{"compound": "4H-SiC", "system": "phosphorus–scandium complex (P_{C}–Sc_{Si}), 4H polytype, charge +1, spin 1/2, on the quasi-cubic site of C and the quasi-cubic site of Si, about Cs symmetry, nucleus: C with 4 Si at 1.87 to 1.90 Å, 2.77 Å from the atom with the most spin, mean of 2 alike", "method": "PBEsol on HSE06 geometries", "A_iso(¹³C) [MHz]": 10.6, "¹³C anisotropic hyperfine parameter b (A∥ = a + 2b) [MHz]": 6.97, "Voronoi spin population of the atom [electrons]": 0.065}
{"compound": "C", "space_group": "Fd-3m", "system": "Pd on C's site, charge +1, spin 1/2, about C3v symmetry, nucleus: C with 3 C at 1.48 to 1.51 Å and 1 Pd at 1.85 Å, 3.11 Å from the atom with the most spin, mean of 3 alike", "method": "r²SCAN on HSE06 geometries", "remark": "in a test radical the isotropic part was over 25% off the all-electron value", "A_iso(¹³C) [MHz]": 4.88, "¹³C anisotropic hyperfine parameter b (A∥ = a + 2b) [MHz]": 3.70}